Simulation summary

We ran r²SCAN+rVV10 on Sc6CoSb2 (P-62m) and found that its density is 4.87 g/cm³, its energy above competing phases is 12 meV/atom, its cohesive energy is 4.65 eV/atom and its states at Fermi level is 0.59 per eV per atom.
We ran DFT-r2SCAN on SrGa2S4 (No. 70) and found that its density is 3.55 g/cm³, its energy above competing phases is -51 meV/atom and its cohesive energy is 4.12 eV/atom.
When Ca2P6O17 (No. 4) is calculated with r²SCAN+rVV10, the density is 2.43 g/cm³, the energy above competing phases is 8 meV/atom and the cohesive energy is 5.56 eV/atom.
When Cs2Te3 (No. 36) is calculated with r²SCAN+rVV10, the density is 4.81 g/cm³, the energy above competing phases is -16 meV/atom and the cohesive energy is 2.72 eV/atom.
We ran r²SCAN+rVV10 on Cd4Te3Se (I-42m) and found that its density is 5.74 g/cm³, its energy above competing phases is 7 meV/atom and its cohesive energy is 2.50 eV/atom.
We ran r²SCAN+U on In3CrO6 (No. 148) and found that its density is 6.68 g/cm³ and its energy above competing phases is 13 meV/atom.
We ran DFT-r2SCAN on KPtSn2 (No. 63) and found that its density is 7.26 g/cm³, its energy above competing phases is 9 meV/atom, its cohesive energy is 3.74 eV/atom and its states at Fermi level is 0.39 per eV per atom.
We ran DFT-r2SCAN on Fe2Be (No. 139) and found that its density is 6.45 g/cm³, its energy above competing phases is 117 meV/atom, its cohesive energy is 4.38 eV/atom and its states at Fermi level is 0.61 per eV per atom.